First-principles data

| Crystal | System | Method | Remark | ΔE vs the average O site for the +1 charge state [eV] |
|---|---|---|---|---|
| H interstitial in amorphous In-Al-Zn-O (In:Al:Zn = 3:1:2) | mean over O sites bonded to 2 In + 1 Zn | DFT (r2SCAN) | a learned potential made the glass; not checked against measurements | -0.39 |
| H_i in a-Sn-Zn-O (Sn:Zn = 1:2) | mean over O sites bonded to 3 Sn + 1 Zn | DFT (r2SCAN) | a learned potential made the glass; not checked against measurements | 0.37 |